First-principles data

According to r2SCAN+rVV10 with HSE06 band edges, LiF (100) grown on hexagonal Si3N4 (10-10) has a valence offset (film less substrate) of -4.95 eV and a conduction offset (film less substrate) of 1.11 eV.
According to r2SCAN+rVV10 with HSE06 band edges, P3121 GeO2(10-10) on Pnna BiNbO4(010) has a valence offset (film less substrate) of -1.87 eV and a conduction offset (film less substrate) of -0.576 eV.
At the r2SCAN+rVV10 with HSE06 band edges level, I41/a SrWO4(001) on P-43m Cu3VSe4(110), fit 2 shows a valence offset (film less substrate) of -3.87 eV and a conduction offset (film less substrate) of 0.379 eV.
According to r2SCAN+rVV10 with HSE06 band edges, SrCl2 (111) grown on Ge2Sb2Te5 (0001) has a valence offset (film less substrate) of -3.31 eV and a conduction offset (film less substrate) of 3.00 eV.